{"formula": "(0001) surface of β-Si₃N₄ with NH₂ and NH coverages of 6.0 and 6.0 nm⁻²", "case": "N atom (in C4H11NSi; bonded to 2 C and Si) of the adsorbed product of the step N-SiH2(NEt2)* + H → N-SiH2(NEtCHMe)* + H2 (earlier: SiH2(NEt2)2 binds at N-H and loses NEt2 as HNEt2), adsorbate coverage of 0.67 per nm²", "xc": "r²SCAN+rVV10", "remark": "the product may have lower forms", "N-C bond length (min) [Å]": 1.40, "longest N–C bond length [Å]": 1.46, "d(N–Si) [Å]": 1.75, "height along the surface normal, measured from the adsorbate-free slab's topmost heavy atom [Å]": 2.3}
{"formula": "gas-phase negative ion formation via e⁻ + TaH₂F₃ → TaHF₃ + H⁻", "xc": "B2GP-PLYP-D3(BJ)//ωB97X-D3(BJ)", "remark": "not checked against measurements", "thermochemical onset at 0 K [eV]": 2.27}
{"formula": "Mo (molybdenum)", "sg": "Im-3m", "case": "unsupported (100) film with a thickness of 1.1 nm, made, 7 atomic layers thick, top surface covered by an ordered nitrogen overlayer at 10.1 atoms nm⁻²", "xc": "r2SCAN meta-GGA", "remark": "not checked against measurements; magnetic here, unlike the bulk, perhaps spuriously", "[E(slab + n N) − E(slab) − (n/2) E(N₂)]/n without ZPE [eV]": -2.07}
{"formula": "(111) face of aluminum with one gallium atom incorporated substitutionally in its first atomic layer", "xc": "RPBE on rescaled rev-vdW-DF2 geometries", "remark": "the same calculation in rev-vdW-DF2 missed its lab check on pure metals", "substitutional impurity formation energy (μ_Ga set by gaseous GaH₃ minus 3/2 H₂, μ_Al by bulk solid Al) [eV]": -1.31, "energy of segregation from the corresponding site 4.7 Å deep to this site (negative if favorable) [eV]": -0.26}
{"formula": "pair of neutral C and Mg atoms in vacuum", "case": "for the lowest-energy unrestricted determinant found", "xc": "scalar-relativistic r²SCAN", "remark": "spin-contaminated, so the true ground state's may differ", "net number of unpaired electrons at 1.4 Å": 2, "net number of unpaired electrons at 1.5 Å": 2, "net number of unpaired electrons at 1.6 Å": 2, "net number of unpaired electrons at 1.8 Å": 2, "net number of unpaired electrons at 2 Å": 2}
{"formula": "orthorhombic (Pca2_1) Hf₀.₅Zr₀.₅O₂(001) ferroelectric capacitor with Rh(110) electrodes at zero bias", "case": "8 cation planes thick, ordered alloy, fcc Rh strained to fit the film, abrupt single-domain model, polarization counted from cubic fluorite, polarized from bottom to top, with one O moved from the film's outermost layer into the electrode at the bottom interface, one per 79 Å², neutral cell", "xc": "r²SCAN+rVV10", "remark": "not checked against measurements; the moved atom left the layer that it was put in", "Bader electron transfer from the defect to the bottom electrode atoms": -0.09, "defect-induced change in total Bader electron population of the top electrode's host atoms": 0.05, "Bader charge of the moved O [e]": -0.85, "depth of the moved O past the electrode's first metal plane [Å]": -0.12}
{"formula": "pair of neutral Na and Cu atoms in vacuum", "case": "lowest state found, referenced to the free atoms", "xc": "scalar-relativistic LDA", "remark": "not checked against measurements", "interaction potential at an internuclear distance of 1.6 Å [eV]": 1.643, "interaction potential at an internuclear distance of 1.8 Å [eV]": -0.432, "interaction potential at an internuclear distance of 2 Å [eV]": -1.444, "interaction potential at an internuclear distance of 2.2 Å [eV]": -1.905}
{"formula": "CH₃CCH on Cu(111)", "xc": "optB88-vdW//rev-vdW-DF2", "remark": "the same calculation in rev-vdW-DF2 missed its lab check on binding energies", "harmonic free energy of adsorption at 10 Pa and 200 °C [eV]": -0.01, "harmonic free energy of adsorption at 10 Pa and 300 °C [eV]": 0.24, "harmonic free energy of adsorption at 10 Pa and 400 °C [eV]": 0.49}
{"formula": "diamond cubic elemental silicon", "sg": "Fd-3m", "case": "C(Si)-Au(Si), charge -1, spin 1, about C3v symmetry, nucleus: Si with 4 Si at 2.36 to 2.37 Å, 5.97 Å from the atom with the most spin, mean of 6 alike", "xc": "DD-PBE0 on HSE06 geometries", "Voronoi spin population of the atom [electrons]": 0.035}
{"formula": "reaction InHI₂(g) + e⁻ → InHI⁺(g) + I(g) + 2e⁻", "xc": "PBE0-D3(BJ)//ωB97X-D3(BJ)", "remark": "not checked against measurements", "thermochemical onset at 0 K [eV]": 9.87}
{"formula": "transition state (TS) of H₂O(g) + cyclo[CH₂SiH₂CH₂SiH₂](g) → CH₃SiH₂CH₂SiH₂OH(g)", "case": "singlet path; second reactant: a molecular model of a carbosilane ring of two Si; surface modeled: a low-k organosilicate", "xc": "ωB97X-D3(BJ)", "abs(ν_imag) [cm-1]": 742, "total Hirshfeld charge of the reactant 1 fragment [e]": 0.17}
{"formula": "pair of neutral Li and Re atoms in vacuum", "case": "vs. E_cm, classical scattering on the repulsive part of V(r), lowest state found", "xc": "scalar-relativistic LDA", "remark": "not checked against measurements", "momentum transfer cross-section σ_mt at a collision energy of 100 eV [Å²]": 2.05, "momentum transfer cross-section σ_mt at a collision energy of 300 eV [Å²]": 1.13, "momentum transfer cross-section σ_mt at a collision energy of 1000 eV [Å²]": 0.519, "momentum transfer cross-section σ_mt at a collision energy of 3000 eV [Å²]": 0.220}
{"formula": "δ′-Al3Li", "sg": "Pm-3m", "case": "averaged over orientations, single crystal with fully diffuse surfaces", "xc": "r²SCAN + a Boltzmann size-effect model", "remark": "not checked against measurements; its bulk resistivity comes from a calculation that missed its lab check", "resistivity of a 5 nm wide square wire at 295 K [μΩ·cm]": 20.5, "resistivity of a 10 nm wide square wire at 295 K [μΩ·cm]": 12.6, "resistivity of a 20 nm wide square wire at 295 K [μΩ·cm]": 8.50, "resistivity of a 50 nm wide square wire at 295 K [μΩ·cm]": 6.05}
{"formula": "N₂H₄ adsorbed on NH-precovered Ru(0001) with 9.8 NH per nm²", "case": "in-plane cell area 1.02 nm²", "xc": "rev-vdW-DF2", "remark": "the layer rearranges into a higher form than its reference, and a lower one may exist", "nearest-neighbour N_ads–Ru_surf distance [Å]": 2.24, "longest N-H bond length in the adsorbate [Å]": 1.03, "d_N–N of the adsorbed species [Å]": 1.45}
{"formula": "gas-phase dissociative ionization e⁻ + SiMe3 → SiMe2 + CH3⁺ + 2 e⁻", "xc": "r²SCAN-D4//ωB97X-D3(BJ)", "remark": "not checked against measurements", "thermochemical onset at 0 K [eV]": 12.95}
{"formula": "InGaZnO₄ (amorphous, low density, 4.75 g/cm³)", "case": "O atom (neighbours Ga at 1.84 Å (which has 4 O), In at 2.16 Å (3 O), In at 2.19 Å (6 O); 2.89 Å from the defect) at an O vacancy (charge +1; the missing O was bonded to 2 In and 1 Zn; nearest metals In at 2.1 Å, Zn at 2.5 Å, In at 2.5 Å, Ga at 3.1 Å and Ga at 3.6 Å)", "xc": "LAK on r²SCAN geometries", "remark": "not checked against measurements; a learned potential made the glass; this form is never the stable one in HSE06", "¹⁷O isotropic hfcc [MHz]": -104, "¹⁷O hyperfine tensor eigenvalue closest to zero [MHz]": -94.0, "¹⁷O HFC tensor principal value of intermediate magnitude [MHz]": -94.0, "¹⁷O hyperfine tensor eigenvalue of greatest magnitude [MHz]": -124}
{"formula": "amorphous SiO2 between Pt(111) electrodes", "case": "model's 3 O atoms bonded to two Pt and one Si in the amorphous SiO2 in a stack", "xc": "PBEsol on r²SCAN geometries", "remark": "atoms' shifts narrowly missed their lab check; one small model of the interface; the stack has a lower, rebuilt form; the shift's zero is unsure by a few tenths of an eV", "average initial-state O 1s core-level shift relative to the mean line in amorphous SiO₂ 3 to 5.5 Å from the metal [eV]": 0.62, "O 1s ΔBE (initial state, min) vs. the a-SiO₂ average at 3–5.5 Å from the metal [eV]": 0.44, "upper end of the range of initial-state O 1s XPS shifts relative to the mean line 3 to 5.5 Å away from the metal in amorphous SiO₂ [eV]": 0.83}
{"formula": "ZrO2", "sg": "P42/nmc", "case": "interstitial K, in the growth that favours it most, with chemical potentials relative to the elements of -0.15 eV for K", "xc": "r²SCAN with HSE06 band edges", "remark": "a lower state may be missing; not checked against measurements", "energy of formation for net charge +1 with the electron chemical potential at the VBM [eV]": 1.75, "energy of formation for net charge 0 with the electron chemical potential at the VBM [eV]": 6.61, "defect formation energy at mid-gap [eV]": 4.61}
{"formula": "perovskite superlattice with SrTiO₃ and BaTiO₃ layered parallel to the (110) plane", "case": "1 and 1 cation planes in turn, stress-free, space group Pm, pseudocubic axes a ≤ b, single domain at 0 K and fixed strain", "xc": "DFT-LDA", "remark": "the same calculation in r2SCAN+rVV10 missed its lab check; the cell is polar, so this may be a frozen ferroelectric's response; omits the quantum motion that keeps real SrTiO3 non-polar", "orientationally averaged static dielectric constant": 334, "static dielectric constant along the stacking direction": 122, "static relative permittivity along the a axis": 167, "static dielectric constant along b": 167, "c-axis static dielectric constant": 670}
{"formula": "amorphous In-Zn oxide (In:Zn = 1:2)", "case": "O atom (neighbours Zn at 2.05 Å (which has 4 O), In at 2.12 Å (5 O), In at 2.12 Å (6 O), Zn at 2.16 Å (5 O); 2.39 Å from the defect) at an O vacancy holding two H (charge +1; as two H on metals; the missing O was bonded to 2 In and 2 Zn; nearest metals Zn at 1.9 Å, In at 2.1 Å, In at 2.3 Å, Zn at 3.0 Å and Zn at 3.4 Å)", "xc": "r2SCAN meta-GGA", "remark": "a learned potential made the glass; this form is never the stable one in HSE06", "¹⁷O isotropic hfcc [MHz]": -29.0, "¹⁷O hyperfine tensor eigenvalue closest to zero [MHz]": -12.5, "¹⁷O HFC tensor principal value of intermediate magnitude [MHz]": -12.6, "¹⁷O hyperfine tensor eigenvalue of greatest magnitude [MHz]": -61.8}
{"formula": "HfCl₄ on pristine rutile-type SnO₂(110)", "case": "undissociated, 0.78 molecules/nm²", "xc": "ωB97M-V//r²SCAN+rVV10", "remark": "not checked against measurements; partly dissociated, with a bond stretched by over 18%; depends on the slab's thickness; at best metastable, as a reacted form is lower in r2SCAN+rVV10", "adsorption energy E_ads (negative = exothermic) [eV]": -3.54}
{"formula": "Sc:HfO₂ in the non-polar Pbcn phase, with Sc on 6.25% of cation sites and compensating V_O on 1.56% of O sites", "case": "Hf₃₀Sc₂O₆₃ SQS supercell, one configuration, matched to the polar phase's (001) plane at -3% biaxial strain, own lowest-energy orientation", "xc": "DFT (PBEsol)", "remark": "not checked against measurements", "relative energy (polar Pca2_1 film = 0) [meV per formula unit]": 18.0}
{"formula": "bare (110) face of tungsten", "case": "isopropoxodimethylaluminium adsorbed on a full inhibitor layer of (dimethylamino)trimethylsilane (bound by SiMe3(NMe2) → SiC5H14N* + ½ H2; 2.0 per nm²), A = 1.48 nm² per cell", "xc": "transition-state theory on r²SCAN+rVV10", "remark": "not checked against measurements; with estimated vibrations", "Arrhenius E_a for molecular desorption at 250 °C [eV]": 0.47, "log₁₀ of the Arrhenius prefactor for desorption of the intact molecule, in s⁻¹, at 250 °C": 17.6, "base-10 logarithm of the rate constant for desorption of the intact molecule in s⁻¹ at 150 °C": 11.9, "base-10 logarithm of the rate constant for desorption of the intact molecule in s⁻¹ at 250 °C": 13.0}
{"formula": "P on Se's site in free-standing monolayer 2H-MoSe2", "xc": "dielectric-dependent range-separated hybrid r²SCAN", "remark": "such values missed their lab check", "(0/+) level relative to the valence band maximum [eV]": -0.10, "(0/+) level's depth below the conduction band minimum [eV]": 2.53, "vacuum-referenced (+1/0) charge transition level [eV]": -6.08, "(-/0) level relative to the valence band maximum [eV]": 0.96, "(-/0) level's depth below the conduction band minimum [eV]": 1.48, "vacuum-referenced (0/-1) charge transition level [eV]": -5.03}